Computed values

At the PBEsol ΔSCF on HSE06 geometries level, an As atom (bonded to 1 H at 1.53 Å, 2 Ga at 2.49 to 2.50 Å and 1 In at 2.66 Å; bonded to the added H; 9.7 Å into the In0.5Ga0.5As from the other interface) at interstitial H (charge +1; 9.0 Å into the In0.5Ga0.5As from the interface) in a stack of Al2O3 on As-terminated In0.5Ga0.5As(001) (remark: atoms' shifts narrowly missed their lab check; one small model of the interface; the alloy is an ordered stand-in) shows an As 3d core-level shift relative to the mean binding energy inside defect-free In0.5Ga0.5As of 0.72 eV, an As 3d ΔBE (initial-state part, ref. mean BE inside In0.5Ga0.5As without the defect) of 0.59 eV and a final-state shift ΔE_fin(As 3d) relative to the defect-free In0.5Ga0.5As interior mean of 0.13 eV.

According to PBEsol ΔSCF on r2SCAN geometries, a Si–H defect pair (Si_In–H_i) in CuAu-type InGaAs2 (In and Ga in alternate (001) planes (the real alloy is mostly random), charge 0, atom: As with 1 Si at 2.39 Å, 2 Ga at 2.51 to 2.52 Å and 1 In at 2.65 Å, 2.4 Å from the defect) (remark: such values missed their lab check; one k-point can split like atoms by about 0.3 eV) has a change in arsenic 3d binding energy from its perfect-crystal value of 0.23 eV.